We ran r2SCAN+rVV10 on C₉H₆O₃W (P2₁/m, No. 11) and found that its conduction-band density-of-states effective mass is 2.3 m₀, its conduction band effective density of states Nc at 300 K is 8.5e+19 cm⁻³, its ΔE to next CB is 0.11 eV, its effective mass of holes is 17 m₀, its density of states effective mass of holes is 14 m₀ and its hole effective density of states (Nv) at 300 K is 1.4e+21 cm⁻³.
When Rb₂Ge₄O₇ (P3̄m1, No. 164) is calculated with DFT (r2SCAN), the conduction-band density-of-states effective mass is 1.5 m₀, the conduction band effective density of states Nc at 300 K is 4.6e+19 cm⁻³, the ΔE to next CB is 0.56 eV, the effective mass of holes is 3.5 m₀, the density of states effective mass of holes is 9.1 m₀ and the hole effective density of states (Nv) at 300 K is 6.9e+20 cm⁻³.
We ran DFT (r2SCAN) on orthorhombic holmium aluminate and found that its conduction-band density-of-states effective mass is 2.6 m₀, its conduction band effective density of states Nc at 300 K is 1e+20 cm⁻³, its ΔE to next CB is 0.12 eV, its effective mass of holes is 2.2 m₀, its density of states effective mass of holes is 2.6 m₀ and its hole effective density of states (Nv) at 300 K is 1.1e+20 cm⁻³.
When Ba₃InAs₃ (Cmce, No. 64) is calculated with r2SCAN+rVV10, the conduction-band density-of-states effective mass is 0.58 m₀, the conduction band effective density of states Nc at 300 K is 1.1e+19 cm⁻³, the ΔE to next CB is 0.40 eV, the effective mass of holes is 0.84 m₀, the density of states effective mass of holes is 1.2 m₀ and the hole effective density of states (Nv) at 300 K is 3.2e+19 cm⁻³.
When InGa3N4 (P3m1) is calculated with DFT (r2SCAN), the conduction-band density-of-states effective mass is 0.14 m₀, the conduction band effective density of states Nc at 300 K is 1.3e+18 cm⁻³, the ΔE to next CB is 2.36 eV, the effective mass of holes is 1.6 m₀, the density of states effective mass of holes is 3.3 m₀ and the hole effective density of states (Nv) at 300 K is 1.5e+20 cm⁻³.
We ran r2SCAN+rVV10 on (C4H4N2)(C6H2O4Cl2) (P-1) and found that its conduction-band density-of-states effective mass is 5.6 m₀, its conduction band effective density of states Nc at 300 K is 3.3e+20 cm⁻³, its ΔE to next CB is 0.97 eV, its effective mass of holes is 8.8 m₀, its density of states effective mass of holes is 11 m₀ and its hole effective density of states (Nv) at 300 K is 8.9e+20 cm⁻³.
We ran r2SCAN+rVV10 on Li₄PmTb₃Te₈ (R3̄m, No. 166) and found that its conduction-band density-of-states effective mass is 0.94 m₀, its conduction band effective density of states Nc at 300 K is 2.3e+19 cm⁻³, its ΔE to next CB is 0.00 eV, its effective mass of holes is 0.55 m₀, its density of states effective mass of holes is 1.3 m₀ and its hole effective density of states (Nv) at 300 K is 3.8e+19 cm⁻³.
When LiSrNpO₅ (C2/c, No. 15) is calculated with DFT (r2SCAN), the conduction-band density-of-states effective mass is 48 m₀, the conduction band effective density of states Nc at 300 K is 8.3e+21 cm⁻³, the ΔE to next CB is 0.00 eV, the effective mass of holes is 2.4 m₀, the density of states effective mass of holes is 2.6 m₀ and the hole effective density of states (Nv) at 300 K is 1.1e+20 cm⁻³.